Calculations on an O atom (bonded to 2 Ga; to 2 Ga and 1 Zn without the defect; 2.36 Å from the defect) at an O vacancy holding one H (charge +1; as H on metal; the missing O was bonded to 1 In, 2 Ga and 1 Zn; nearest metals Ga at 1.9 Å, Ga at 2.2 Å, In at 2.3 Å, Zn at 2.5 Å and Ga at 3.0 Å) in amorphous InGaZnO$_4$ with a low mass density of 4.75 g cm⁻³ with DFT-r2SCAN (remark: not checked against measurements; a learned potential made the glass; without the cell's charged background, about 0.2 eV higher per unit of positive charge; with the core hole its sign may differ) yield an O 1s binding energy shift without final-state effects, relative to the O average in the defect-free film of -0.98 eV and a defect-induced initial-state shift in the O 1s binding energy of the same atom of -0.30 eV.